Simulation summary

heavily doped SiGe (F-43m) with 1.56% substitution of Ge by B ([B] = 3.7×10²⁰ cm⁻³), ordered-alloy model without spin-orbit coupling, periodic arrangement of neutral dopant atoms, undoped bulk r2SCAN cell dimensions by r²SCAN (remark: the same calculation in HSE06 missed its lab check) → hole conductivity effective mass 0.300 m0, Drude plasma frequency 1.30 eV
amorphous InGaZnO4 of low density (5.24 g/cm³), O atom (neighbours Zn at 1.92 Å (which has 4 O), Zn at 2.01 Å (3 O), In at 2.07 Å (5 O), In at 2.42 Å (5 O)), defect-free, quenched sample 1 by r2SCAN ΔSCF (remark: not checked against measurements; a learned potential made the glass) → O 1s binding energy relative to the average for oxygen in the defect-free film -0.40 eV